Computed values

We ran DFT-r2SCAN on the (100) Cu3Al5 surface (space group C2/m) (13.9 Å thick layer) and found that its average nearest-neighbor distance is 2.544 Å, its slab thickness between the outermost nuclei is 13.17 Å and its shortest nearest-neighbor distance is 2.496 Å.
We ran DFT-PBEsol on a (111) film of Ag3ZnIn8 (about 11 Å thick, with Al for the outermost In) and found that its average nearest-neighbor distance is 2.762 Å, its thickness t measured between outermost atomic centres is 8.498 Å and its distance from a substituted site to the nearest host atom in the film is 2.682 Å.
We ran DFT-r2SCAN on the (101) Sr6Sb3O2 surface (space group I4/mmm) (9.7 Å thick layer) and found that its average nearest-neighbor distance is 2.704 Å, its slab thickness between the outermost nuclei is 8.959 Å and its shortest nearest-neighbor distance is 2.363 Å.
We ran DFT-PBEsol on the (001) CoNiSi surface (space group Pnma) (10.5 Å thick layer) and found that its average nearest-neighbor distance is 2.268 Å, its slab thickness between the outermost nuclei is 9.344 Å and its shortest nearest-neighbor distance is 2.185 Å.
When the (100) RhNi3 surface (space group Pmmn) (8.2 Å thick layer) is calculated with DFT-r2SCAN, the average nearest-neighbor distance is 2.488 Å, the slab thickness between the outermost nuclei is 6.128 Å and the shortest nearest-neighbor distance is 2.483 Å.
We ran DFT-r2SCAN on the (100) surface of AuAg2In (space group I-4m2) (8.3 Å film) and found that its average nearest-neighbor distance is 2.844 Å, its slab thickness between the outermost nuclei is 6.875 Å and its shortest nearest-neighbor distance is 2.817 Å.
When the (100) Pt4Si surface (space group P4/nmm) (5.9 Å thick layer) is calculated with DFT-r2SCAN, the average nearest-neighbor distance is 2.475 Å, the slab thickness between the outermost nuclei is 4.070 Å and the shortest nearest-neighbor distance is 2.391 Å.
When a (0001)-oriented film of Pd3Ni (ca. 9 Å thick, outermost palladium exchanged for zinc) is calculated with DFT-PBEsol, the average nearest-neighbor distance is 2.566 Å, the thickness t measured between outermost atomic centres is 6.374 Å and the distance from a substituted site to the nearest host atom in the film is 2.577 Å.
We ran DFT-r2SCAN on the (010) Nb11Mo surface (space group Cmmm) (20.8 Å thick layer) and found that its average nearest-neighbor distance is 2.796 Å, its slab thickness between the outermost nuclei is 18.54 Å and its shortest nearest-neighbor distance is 2.722 Å.
We ran DFT-r2SCAN on the (100) surface of KNi2Sb2P2 (space group Immm) (15.7 Å film) and found that its average nearest-neighbor distance is 2.439 Å, its slab thickness between the outermost nuclei is 14.40 Å and its shortest nearest-neighbor distance is 2.124 Å.
We ran DFT-HSE06 on the (11-20) surface of FrLuSe2 (space group R-3m) (4.1 Å film) and found that its average nearest-neighbor distance is 2.967 Å, its slab thickness between the outermost nuclei is 2.989 Å and its shortest nearest-neighbor distance is 2.690 Å.
When the (100) BaFeCoP2 surface (space group I-4m2) (3.7 Å thick layer) is calculated with DFT-PBEsol, the average nearest-neighbor distance is 2.346 Å, the slab thickness between the outermost nuclei is 3.542 Å and the shortest nearest-neighbor distance is 2.111 Å.
When the (10-10) CaIr2RhAl4 surface (space group R-3m) (6.1 Å thick layer) is calculated with DFT-r2SCAN, the average nearest-neighbor distance is 2.519 Å, the slab thickness between the outermost nuclei is 8.565 Å and the shortest nearest-neighbor distance is 2.407 Å.
We ran DFT-PBEsol on a (11-20) film of Pt2PdTe6 (about 10 Å thick ({10-10} on the underlying hexagonal axes), with S for the outermost Te) and found that its average nearest-neighbor distance is 2.551 Å, its thickness t measured between outermost atomic centres is 8.245 Å and its distance from a substituted site to the nearest host atom in the film is 2.422 Å.
When the (110) V4MoPt5 surface (space group P4/mmm) (7.6 Å thick layer) is calculated with DFT-r2SCAN, the average nearest-neighbor distance is 2.594 Å, the slab thickness between the outermost nuclei is 5.620 Å and the shortest nearest-neighbor distance is 2.512 Å.
We ran DFT-r2SCAN on the (010) Hg3S2Se surface (space group Cc) (12.7 Å thick layer) and found that its average nearest-neighbor distance is 2.524 Å, its slab thickness between the outermost nuclei is 11.06 Å and its shortest nearest-neighbor distance is 2.488 Å.
When the (11-20) CoCuSn2 surface (space group P-6m2) (8.0 Å thick layer) is calculated with DFT-PBEsol, the average nearest-neighbor distance is 2.515 Å, the slab thickness between the outermost nuclei is 6.307 Å and the shortest nearest-neighbor distance is 2.351 Å.
When the (101) surface of Ti6CBi2 (space group I4/mmm) (9.7 Å film) is calculated with DFT-PBEsol, the average nearest-neighbor distance is 2.277 Å, the slab thickness between the outermost nuclei is 7.881 Å and the shortest nearest-neighbor distance is 2.042 Å.
We ran DFT-r2SCAN on the (11-20) Ti2Ru3Sb2 surface (space group R3m) (4.4 Å thick layer) and found that its average nearest-neighbor distance is 2.435 Å, its slab thickness between the outermost nuclei is 2.683 Å and its shortest nearest-neighbor distance is 2.281 Å.
When the (010) Y2IrNi surface (space group P21/m) (4.1 Å thick layer) is calculated with DFT-r2SCAN, the average nearest-neighbor distance is 2.532 Å, the slab thickness between the outermost nuclei is 2.021 Å and the shortest nearest-neighbor distance is 2.413 Å.
When the (11-20) surface of MgLaNi2P2 (space group P-3m1) (5.9 Å film) is calculated with DFT-r2SCAN, the average nearest-neighbor distance is 2.430 Å, the slab thickness between the outermost nuclei is 4.643 Å and the shortest nearest-neighbor distance is 2.251 Å.
We ran DFT-r2SCAN on the (101) Rb2VF2Br4 surface (space group I4/mmm) (11.6 Å thick layer) and found that its average nearest-neighbor distance is 2.394 Å, its slab thickness between the outermost nuclei is 9.032 Å and its shortest nearest-neighbor distance is 1.784 Å.
We ran DFT-r2SCAN on a (100) slab of CdSeO4 (cadmium selenate) (space group Pmn21) (9.9 Å thick layer) and found that its average nearest-neighbor distance is 1.752 Å, its slab thickness between the outermost nuclei is 9.204 Å and its shortest nearest-neighbor distance is 1.641 Å.
We ran DFT-r2SCAN on the (101) Hf2Au3 surface (space group P4/nmm) (10.2 Å thick layer) and found that its average nearest-neighbor distance is 2.788 Å, its slab thickness between the outermost nuclei is 9.441 Å and its shortest nearest-neighbor distance is 2.700 Å.